Compound; Space group; Theory; Energy of formation [eV per atom]
K6Ir2O9; Pmmn; DFT (r2SCAN); -1.3